DFT results

Compound	Space group	System	Functional	Remark	Highest zone-center phonon frequency [cm-1]
AsBaPt2	I-42d	-1% axial strain in the [110] direction	PET-OMat-S (machine-learned potential)	without LO-TO splitting	305
As2In5NP2	R3m	-	DFT (PBEsol)	without LO-TO splitting	494
GeNi2S4	I-42m	-	DFT (PBEsol)	without LO-TO splitting	385
Mg3S2Se4Zn3	Cm	+1% axial strain in the [010] direction	DFT (PBEsol)	without LO-TO splitting	341
Pt3Ni2Au	P4/mmm	at 2.5 GPa	hybrid DFT (HSE06)	doubtful; without LO-TO splitting	255
Ta4W	R-3m	-	hybrid DFT (HSE06)	without LO-TO splitting	175
ordered In0.125Al0.875As0.625P0.375	R3m	-	DFT (PBEsol)	without LO-TO splitting	446
BeCN2	I-4m2	-2% axial strain in the [001] direction	DFT (r2SCAN)	without LO-TO splitting	2205
AlCCl4CuO	P-1	+1% strain along [100], no Poisson relaxation	PET-OMat-S+D3(BJ) (machine-learned potential)	without LO-TO splitting	2123
Ti3GaB4	Pmmm	-	DFT (PBEsol)	without LO-TO splitting	889
B2NP	P-4m2	-	DFT (r2SCAN)	without LO-TO splitting	922
CuGdO2	P6_3/mmc	at p = 3 GPa	rigid-ion Morse (force field)	doubtful: it relaxed to a cell whose proportions differ from the given one's by over 8%; without LO-TO splitting	814
CTe2	Pa-3	-	rev-vdW-DF2	without LO-TO splitting	1059
AuBrRb2	Fm-3m	in the unit cell of Cs2AuBr	DFT (PBEsol)	without LO-TO splitting	61
AlTi2W	P4_2/mmc	-	DFT (PBEsol)	without LO-TO splitting	324
MgPb4Se4Te	Imm2	in the unit cell of Hg4MgSe4Te	DFT (r2SCAN)	without LO-TO splitting	421